DFT results

compound, space group, method, shear modulus (Hill average) [GPa], Young's modulus (Hill average) [GPa], highest zone-centre vibration of the computed cell [cm⁻¹], energy of mixing from NbPSe and NbPS in the Immm structure [meV/atom], Poisson's ratio (Hill average), longitudinal speed of sound in a polycrystal [km/s]
Nb4P4SeS3, C2, SevenNet-0 (machine-learned potential), 38.58, 103.5, 477.6, 5.032, 0.341, 5.449